Q: What does DFT-PBEsol give for ordered Ta$_{0.5}$Nb$_{0.5}$C (P$\bar{3}$m1) (remark: without LO-TO splitting)?
A: The highest Γ-point phonon frequency is 622 cm^-1.

Task: estimate the vdW-DF2 result for Mo1 Nb1 (Pm$\bar{3}$m) ((1+1) SL).
Answer: calculated band-gap energy 0.00 eV

Q: What does DFT-r2SCAN give for Ge1 Hf2 (I4/mcm)?
A: The mean atomic volume is 19.2 Å³ per atom.

Task: estimate the AM05 result for cassiterite (tin(IV) oxide) (uniaxial [001] strain of +1%).
Answer: strain-induced change in total energy 1.035 meV per atom and uniaxial stress (tension positive) 2.625 GPa

Q: What does PBE0 give for CdTe (cadmium(II) telluride)?
A: The calculated band-gap energy is 2.11 eV.
Measurements on it find a band gap of 1.5 eV (zinc blende).

Q: What does DFT-PBEsol give for HfAu2Zn (Fm-3m) (remark: without LO-TO splitting)?
A: The highest Γ-point phonon frequency is 130 cm^-1.

Task: estimate the DFT-r2SCAN result for Ni3 S2 Ti2 (R$\bar{3}$m).
Answer: C$_{33}$ 275.2 GPa, C$_{44}$ 73.48 GPa, ν (Hill average) 0.313, longitudinal acoustic velocity (polycrystalline average) 6.012 km/s, v$_t$ (polycrystal) 3.137 km/s and Debye temperature from elastic wave velocities 439.7 K

Task: estimate the DFT-PBEsol result for C3 Hf2 Zr1 (P$\bar{3}$m1) (constrained to the Hf$_2$TiC$_3$ lattice).
Answer: bulk resistivity at room temperature 10.4 micro-ohm cm

Q: What does LDA+SOC give for zinc-blende ZnSe (F-43m)?
A: The calculated lowest direct band-gap energy E$_{dir}$ is 0.988 eV.
Experiment gives it a band gap of 2.82 eV (zincblende, direct).

Q: What does DFT-PBEsol give for ZrHf3N4 (Pm-3m)?
A: The heat of formation is -1.89 eV atom⁻¹.

Task: estimate the SCC-DFTB (tight binding) result for hcp metallic silver.
Answer: lowest Γ-point phonon frequency excluding acoustic modes (imaginary reported as negative) 39.51 cm^-1

Q: What does PET-OMAD-S (machine-learned potential) give for ordered AlSb$_{0.25}$P$_{0.75}$ (P$\bar{4}$3m)?
A: The mean atomic volume is 22.4 Å³ per atom.

Task: estimate the DFT-PBEsol result for cubic cadmium(II) selenide (F$\bar{4}$3m) (biaxial ε$_∥$ = +2.4%, (111) plane) (remark: without LO-TO splitting).
Answer: highest Γ-point phonon frequency 163 cm^-1
In experiments on unstrained CdSe (zincblende, F-43m), the zone-centre TO phonon is 169 cm⁻¹ (300 K).

Task: estimate the DFT-PBEsol result for WV2 (Fd-3m) (on the lattice of TaV2).
Answer: DOS within ~0.2 eV of E$_F$ 0.557 states/eV per atom

Task: estimate the DFT-PBEsol result for ordered Ga$_{0.5}$Al$_{0.5}$P (P3m1).
Answer: heat of formation -0.48 eV atom⁻¹

Task: estimate the DFT-PBE result for L12 ScAl3 (Pm-3m).
Answer: mean atomic volume 17.3 Å³ per atom